Calculated properties

crystal, system, functional, remark, result
bare Ru(0001), "reaction [C8H18O3P]H* + Ru(EtCp)2 → [C8H18O3P]Ru(EtCp)* + EtCpH (Ru(EtCp)2 = bis(ethylcyclopentadienyl)ruthenium) at a full inhibitor layer of octylphosphonic acid (bound by OctPO3H2 → PC8H18O3* + ½ H2; 5.7 per nm²), less one molecule per cell,, 1.57 nm² cell", optB88-vdW//r2SCAN+rVV10, "not checked against measurements; a higher saddle may lie on the way; an inhibitor lifts off the surface, over an unknown barrier; an unconfirmed saddle; the reference layer relaxed to a lower form", apparent barrier (transition state vs. separated reactants) 2.58 eV; barrier height measured from the adsorbed state 3.52 eV
bare copper(111), "reaction C4H7O2* → C4H7O* + O* at a full inhibitor layer of butanoic acid (bound by nPrCOOH → C4H7O2* + ½ H2; 6.1 per nm²), surface cell area 1.48 nm²", transition-state theory on rev-vdW-DF2//r2SCAN+rVV10, r2SCAN+rVV10 missed its lab check on layers' densities and losses; with estimated vibrations, log10 of the forward rate coefficient in s⁻¹ at 250 °C -7.5
bare tungsten(110), "HfCl4 adsorbed on a full inhibitor layer of phenol (bound by phenol → C6H5O* + ½ H2; 2.7 per nm²), surface cell area 1.48 nm²", optB88-vdW//r2SCAN+rVV10, not checked against measurements, "adsorption energy of the intact molecule, negative when bound -0.92 eV"
bare noncrystalline HfO₂, "reaction [C6H5N]H* + Hf(NMe2)4 → [C6H5N]Hf(NMe2)3* + HNMe2 (Hf(NMe2)4 = tetrakis(dimethylamido)hafnium) at a full inhibitor layer of aniline (bound by aniline → C6H6N* + H*; 1.7 per nm²), less one molecule per cell,, 10 Pa gas pressure, 1.19 nm² cell", transition-state theory on optB88-vdW//r2SCAN+rVV10, not checked against measurements; one patch of a glass that a learned potential made; the reference layer relaxed to a lower form; with estimated vibrations, "log10 of the net turnover frequency in s⁻¹ at 150 °C, neglecting competing reactions -1.2; log10 of the net turnover frequency in s⁻¹ at 250 °C, neglecting competing reactions 1.5; log10 of the net turnover frequency in s⁻¹ at 350 °C, neglecting competing reactions 3.3"
fluorine-terminated TiN(111) with fluorine on every site that the next nitrogen layer would occupy, "reaction F* + HfCp(NMe2)3 → NMe2* + Hf(C5H5)F(NMe2)2 (HfCp(NMe2)3 = (cyclopentadienyl)tris(dimethylamido)hafnium), surface cell area 0.93 nm²", r2SCAN+rVV10, a structure isn't fully relaxed; crowded by its periodic images, atoms-in-molecules (AIM) charge of the reacting F atom at the transition state -0.81 e; atoms-in-molecules (AIM) charge of the reacting Hf atom at the transition state 2.37 e; atoms-in-molecules (AIM) charge of the reacting N atom at the transition state -1.14 e
α-cristobalite SiO₂(101) with 4.9 Q³ silanols per nm², "reaction O-H* + Ru(PhEt)(Et-chd) → O-Ru(PhEt)(Et-chd·H)* (Ru(PhEt)(Et-chd) = (1-ethyl-1,4-cyclohexadiene)(ethylbenzene)ruthenium), surface cell area 1.63 nm²", r2SCAN+rVV10, not checked against measurements, ΔE_r for forming the adsorbed products from the non-interacting reactants -0.63 eV